## KF·4H₂O (P2₁/c, no. 14)
r2SCAN+rVV10 results
mean Bader charge (K): 0.89 e
mean Bader charge (O): -1.27 e
mean Bader charge (H): 0.62 e
mean Bader charge (F): -0.82 e

## Sc5Ti5Sn6 (Amm2)
r2SCAN results
states at Fermi level with spin-orbit coupling: 0.50 per eV per atom